Calculated properties

hydroxylated alpha-phase Al2O3 (0001) with 15.3 × 10¹⁴ bridging OH groups per cm², Cl atom (in ClZr; bonded to Zr) of the adsorbed product of the step O-H* + (O)2ZrCl2* → (O)3ZrCl* + HCl (earlier: ZrCl4 binds at O-H and loses Cl as HCl, then the grafted group loses Cl as HCl to another O-H), areal coverage of 0.73 per square nanometer; r²SCAN ΔSCF on r²SCAN+rVV10 geometries (remark: its lab check passed, but had no case like this; the product may have lower forms); core-level Cl 2p3/2 binding energy (from the vacuum level of the adsorbate-free surface, calibrated to one measured line): 202.83 eV
gaseous InMe(OiPr), name: isopropoxo(methyl)indium; binary-encounter-Bethe (BEB) theory on G0W0 levels//ωB97X-D3(BJ) (remark: not checked against measurements); electron-impact ionization rate coefficient (Maxwellian electrons, kT = 2 eV): 7.1e-16 m³/s; electron-impact ionization rate coefficient (Maxwellian electrons, kT = 3 eV): 4.7e-15 m³/s; electron-impact ionization rate coefficient (Maxwellian electrons, kT = 5 eV): 2.7e-14 m³/s; electron-impact ionization rate coefficient (Maxwellian electrons, kT = 10 eV): 1.3e-13 m³/s
β-SiC, Rh(Si), 3C polytype, charge 0, spin 1/2, about C3v symmetry, nucleus: C with 4 Si at 1.88 to 1.89 Å, 4.78 Å from the atom with the most spin, mean of 3 alike; r²SCAN on HSE06 geometries; net spin on the atom (in its Voronoi cell): 0.012 electrons
clean ruthenium (10-10) surface, ordered monolayer of the thiol C4H10S (R-SH → RS* + ½ H2, R = butyl), Γ = 4.36 molecules nm⁻², 1/cell; rev-vdW-DF2 (remark: this kind of calculation missed its lab check); monolayer thickness (from the uncoated surface's top atom to the molecules', not counting H): 5.8 Å
Co [Fm-3m], shear plane (111), shear direction [11-2], remaining stresses zero; GGA-PBEsol (remark: this method missed its lab check; in PBEsol an instability sets in before the peak); ideal shear strength (first peak of the true stress): 6.17 GPa; ratio of the ideal strength to the shear modulus: 0.068
the reaction Ir(EtCp)(chd)* → Ir(cyclo[CH2CHCHCHCHCH])(EtCp)* + H* on Ir(211) precovered with 7.7 O per nm², 1.82 nm² cell, chd: 1,3-cyclohexadiene; r²SCAN+rVV10//rev-vdW-DF2 (remark: the same calculation in rev-vdW-DF2 missed its lab check on clean surfaces' barriers; a lower path may have been missed); energy of the transition state relative to the gas-phase reactant: -3.20 eV
monoclinic Ga2O3, Gd(Ga), uncharged, at the octahedral gallium position; r²SCAN; on-site force constant of Gd (softest direction): 14.4 eV/Å²; on-site force constant of Gd (intermediate direction): 19.9 eV/Å²; on-site force constant of Gd (stiffest direction): 24.2 eV/Å²
Cl2 on the (101) face of fluorinated anatase TiO2 with 5.2 terminal F and 5.2 bridging F per nm², non-dissociative adsorption, θ = 0.86 nm⁻²; r²SCAN+rVV10 in VASP (remark: not checked against measurements); adsorption energy (negative if bound): -0.26 eV
amorphous SiO2 with 4.1 OH per nm², band of the O-H stretch of hydrogen-bonded OH bonded to Si (the 2nd highest in wavenumber of 3 such; one mode per cell) at the reacting site before the step O-H* + (O)2Hf(NEtMe)2* → (O)3Hf(NEtMe)* + HNEtMe (earlier: Hf(NEtMe)4 binds at O-H and loses NEtMe as HNEtMe, then the grafted group loses NEtMe as HNEtMe to another O-H), 1.5 nm² cell; GGA-PBEsol (remark: one small patch, and a learned potential made the glass); mean length of the stretching bonds: 0.992 Å
tetragonal (P42/nmc) phase of ZrO2 doped with Ba on 6.25% of cation sites, with 3.12% of the O sites vacant for charge compensation, epitaxially strained to the (001) plane of the polar phase at 0% biaxial strain, in its own lowest-energy orientation, single Zr30Ba2O62 SQS; r²SCAN (remark: the same calculation in r2SCAN+rVV10 missed its lab check; the tetragonal cell is distorted, and is tetragonal only on average); energy relative to the polar Pca21 film: 35.6 meV per formula unit
an O vacancy near the interface of amorphous Al2O3 on monolayer MoS2, 3.7 Å into the amorphous Al2O3 from interface 1, at a site bonded to 3 Al; HSE06+D3(BJ) (remark: one site in one model); net spin moment (charge state +1): 1 μB; shortest distance across the vacancy, Al-Al (charge state +1): 3.23 Å; largest Hirshfeld spin of one atom, on Al (charge state +1): 0.36 μB
clean monoclinic HfO2(-111) surface, F atom (bonded to B) of intact adsorbed BF3, areal coverage of 0.76 per square nanometer; HSE06 ΔSCF on r²SCAN+rVV10 geometries (remark: not checked against measurements); core-level F 1s binding-energy shift (relative to F bonded to B in gaseous BF3): -3.56 eV